DFT results

1. NH on Al-terminated theta-CuAl2(001), 1.46 nm² surface supercell: rev-vdW-DF2 (remark: not checked against measurements; the surface itself rearranges; lies above a mixture of thinner and denser layers in rev-vdW-DF2) mean formation energy per adsorbate (6.8 per nm², against NH3(g) and H2(g)) -1.31 eV
2. step Al(acac)Cl2_ad → Al(acac)Cl_ad + Cl_ad on the Al/Ni-terminated NiAl(110) slab, acac: acetylacetonate: optB88-vdW//rev-vdW-DF2 (remark: this method puts whole depositions too far uphill) reaction energy (each species adsorbed separately) -0.07 eV
3. GaAs(100)-(2×2), ending in As dimers with one H each, etch step *AsH + HCl(g) → Cl (on 2 Ga) + *AsH-H (HCl splitting its H-Cl bond), 1.28 nm² cell: transition-state theory on ωB97M-V//r2SCAN+rVV10 (remark: not checked against measurements) log10 of the rate of crossing the barrier in s⁻¹ (from the gas at 1 Torr, per free site, 25 °C) -9.5, log10 of the rate of crossing the barrier in s⁻¹ (from the gas at 1 Torr, per free site, 250 °C) -4.0, log10 of the rate of crossing the barrier in s⁻¹ (from the gas at 1 Torr, per free site, 600 °C) -1.0, log10 of the rate constant of crossing the barrier in s⁻¹ (from the adsorbed state, 25 °C) -5.2, log10 of the rate constant of crossing the barrier in s⁻¹ (from the adsorbed state, 250 °C) 2.3, log10 of the rate constant of crossing the barrier in s⁻¹ (from the adsorbed state, 600 °C) 6.3
4. thermal ALD of Rh on Rh(111) from Rh(CH2CHCH2)(CO)2, then CH3CH2I, then H2, doses: 10 Pa for 2 s then 100 Pa for 10 s then 100 Pa for 10 s, with 5 s purges: a mean-field microkinetic model on r2SCAN+rVV10//rev-vdW-DF2 (worse than guessing on published processes) (remark: this model missed its lab check; the model has no sink for the precursor's carbon, so any that stays limits growth; the slab's lower magnetic state isn't used; no growth of Rh; that may be false, as this functional puts deposition too far uphill) net Rh growth per cycle (100 °C) 0.044 atoms/nm²
5. amorphous oxide of In and Ga in the atomic ratio 2:1, In atom (neighbours O at 2.08, 2.08, 2.14, 2.23 and 2.24 Å; nearest metal Ga at 2.93 Å; 4.87 Å from the defect) at an O vacancy (charge +1; the missing O was bonded to 4 In; nearest metals In at 2.1 Å, In at 2.2 Å, In at 2.3 Å, In at 2.7 Å and Ga at 3.6 Å): HSE06 on r2SCAN geometries (remark: a learned potential made the glass; this form is never the stable one in HSE06) net s spin on the atom (in its PAW sphere) 0.003 electrons, net p spin on the atom (in its PAW sphere) 0.002 electrons, net d spin on the atom (in its PAW sphere) 0.000 electrons
6. lanthanum-doped HfO2 in the polar Pca2_1 phase, La on 6.25% of cation sites with compensating V_O on 1.56% of O sites, film orientation (001), -2% biaxial strain, Hf30La2O63 simulation cell, one quasi-random structure: r2SCAN+rVV10 density 10.477 g/cm³, effective polar phonon frequency 311 cm-1
7. w-AlN with 8.33% Y on the cation sublattice, ordered as complete columns parallel to c, no applied stress or strain, Al44Y4N48 cell, mono-domain: DFT-LDA (remark: the same calculation in r2SCAN+rVV10 missed its lab check) piezoelectric constant d33 7.0 pm/V, piezoelectric constant d31 -3.0 pm/V, piezoelectric constant d15 -4.1 pm/V, piezoelectric constant d33,f of a clamped film (along c) 4.96 pm/V
8. second transition state in the aqueous cleavage of the Si-N bond of Si(OH)3-NH2 (a cluster model of silicon nitride) by water, 3 further explicit waters, in pure water, associative path; at this point: Si-N breaks: B3LYP-D4/C-PCM Si-N distance (bond to the leaving group) 2.503 Å, magnitude of the imaginary frequency 157 cm-1
9. reconstructed fluorinated wurtzite ZnO(10-10) surface bearing F, after adsorption of 4.5 HF molecules per nm², removal of one surface atom as ZnF2(g), surface unit cell of 1.34 nm²: RPBE//r2SCAN+rVV10 (remark: not checked against measurements; a rebuilt layer, which a real surface needn't reach; an upper bound) removal energy (at the easiest site found, with any ligands taken from the surface) 0.43 eV
10. OH-terminated amorphous HfO2 (6.7 OH nm⁻²), HfI4 adsorbed on a full inhibitor layer of aniline (bound by aniline + OH* → C6H6N* + H2O; 4.2 per nm²), less one molecule per cell,, 1.19 nm² surface unit cell: r2SCAN+rVV10 (remark: not checked against measurements; one patch of a glass that a learned potential made) molecular adsorption energy (negative if bound) -0.69 eV
11. TiO2 (rutile, 16 f.u.) with Be-for-Ti substitution (×1) and interstitial Be (×1), lowest arrangement found, stress-free, space group C2/m, the ideal rutile cell's axes a ≤ b, single domain at 0 K and fixed strain: DFT-LDA (remark: the same calculation in r2SCAN+rVV10 missed its lab check; the rutile cell is partly reconstructed; the rutile cell can't hold a distortion that may lower it; undoped rutile TiO2 comes out much too soft) mean static permittivity 130, static permittivity along a 72.7, static permittivity along b 130, static permittivity along c 187
12. the aqueous cleavage of the Ga-As bond of GaCl2(H2O)-AsH2 (a cluster model of GaAs) by water, 3 further explicit waters, in pure water, hydrolysis: ωB97M-V/C-PCM//B3LYP-D4 (remark: this method missed its lab check; includes the metal's uptake of water; the metal may hold too few waters) Gibbs energy of the reactant complex relative to the separated reactants (25 °C) -7.3 kJ/mol, Gibbs energy of the first transition state relative to the separated reactants (H transfer, 25 °C) 70.8 kJ/mol, Gibbs energy of the intermediate relative to the separated reactants (with the bond whole and no new group other than water on the metal, 25 °C) 52.0 kJ/mol, Gibbs energy of the second transition state relative to the separated reactants (Ga-As breaks, 25 °C) 53.8 kJ/mol, Gibbs energy of the product complex relative to the separated reactants (25 °C) 6.1 kJ/mol
13. monoclinic HfZrO4 (space group Pc, #7), F(O)–V(Zr) complex, polar orthorhombic polymorph, (001) planes occupied alternately by hafnium and zirconium, defect of net charge -3 at the oxygen position 2.04 to 2.16 Å from 2 Zr and 2.13 Å from 1 Hf: r2SCAN meta-GGA (remark: such values missed their lab check, which had only other elements) initial-state Zr 3d binding-energy shift from the perfect crystal (one atom 2.9 Å from the defect's centre) -0.20 eV, initial-state Zr 3d binding-energy shift from the perfect crystal (one atom 3.5 Å from the defect's centre) -0.76 eV
14. gaseous TiI4: PBE0-D3(BJ) Ti-I distance (centre to ligand) 2.528 Å, intrinsic atomic orbital charge on the central Ti 0.85 e, Bader charge on the central Ti 1.71 e
15. gaseous OsS3, name: osmium trisulfide: ωB97M-V//ωB97X-D3(BJ) (remark: not checked against measurements) vertical ionization energy 9.66 eV, adiabatic ionization energy 9.44 eV, vertical electron affinity 2.57 eV, adiabatic electron affinity 2.71 eV, anion vertical detachment energy 2.83 eV
16. gas-phase reaction CH3CH2CH3 → CH3CHCH3 + H: ωB97M-V//PBE0-D3(BJ) (remark: not checked against measurements) reaction enthalpy at 298 K 408.3 kJ/mol
17. the gas-phase dissociation Zr(iPr)Cl3 → Zr(iPr)Cl2 + Cl: r2SCAN-D4//ωB97X-D3(BJ) (remark: not checked against measurements) bond dissociation energy at 0 K 5.06 eV
18. gadolinium-doped HfO2 in the polar Pca2_1 phase, Gd on 12.5% of cation sites with compensating V_O on 3.12% of O sites, biaxially strained (+2%) (111) film, one Hf28Gd4O62 special quasi-random supercell, monodomain state, direction 1 the long axis and direction 3 the polar axis, with P measured from fluorite: r2SCAN meta-GGA (remark: not checked against measurements; the polar phase is strongly distorted) piezoelectric constant e31 0.69 C/m², piezoelectric constant e32 -0.56 C/m², piezoelectric constant e15 0.49 C/m², piezoelectric constant e24 0.88 C/m²
19. one F atom + pristine 1L-WS2 (1H phase, no substrate): r2SCAN+rVV10 (remark: r2SCAN+rVV10 missed the one such barrier measured; the atom probably desorbs more easily than it passes) barrier to pass through the sheet from where it lands 3.54 eV
20. amorphous InGaZnO_x (In/Ga/Zn molar ratio 2/2/1), interstitial H (charge -1; with two electrons trapped on metals): r2SCAN meta-GGA (remark: not checked against measurements; a learned potential made the glass; without the cell's charged background, about 0.2 eV higher per unit of positive charge; with the core hole its sign may differ; some sites may ionize in a larger cell; some sites aren't minima in HSE06; some sites include a lasting rearrangement of the glass; most sites are probably less stable than at charge +1) initial-state O 1s binding-energy shift (averaged over the O other than a hydroxyl's within 4 Å of the defect, relative to the same atoms without it, mean over 32 sites) -0.05 eV, initial-state O 1s binding-energy shift (averaged over the O other than a hydroxyl's within 4 Å of the defect, relative to the same atoms without it, lowest of 32 sites) -0.30 eV, initial-state O 1s binding-energy shift (averaged over the O other than a hydroxyl's within 4 Å of the defect, relative to the same atoms without it, highest of 32 sites) 0.17 eV
21. the gas-phase dissociation PMe2(iPr) → PMe(iPr) + CH3: CCSD(T)//ωB97X-D3(BJ) (remark: not checked against measurements) bond dissociation energy at 0 K 3.14 eV
22. α-cristobalite SiO2(101) slab with single (Q3) silanols at a coverage of 4.9 nm⁻², intact adsorbed Al(iBu)3, coverage 0.61 × 10¹⁴ cm⁻²: r2SCAN on r2SCAN+rVV10 geometries shift of the vacuum level by the adsorbate (relative to the adsorbate-free surface) 0.12 eV
23. H2 adsorbed on the amorphous Al2O3 surface carrying 7.2 OH per square nanometre, associative (non-dissociative) adsorption at 0.90 nm⁻²: HSE06-D3//r2SCAN+rVV10 (remark: not checked against measurements; one small patch, and a learned potential made the glass; the surface is metastable, as it has a lower form) adsorption energy (negative if bound) -0.14 eV
24. δ-ZnCl2(100) surface, reaction Zn* + 2 Cl* + 2 HNMe2(g) → Zn vacancy + Zn(NMe2)2(g) + 2 HCl(g) at a top Zn atom (originally bonded to 4 Cl), surface unit cell of 1.82 nm²: HSE06-D3(BJ)//r2SCAN+rVV10 (remark: r2SCAN+rVV10 missed its lab check on which materials etch) overall reaction energy per atom removed 5.26 eV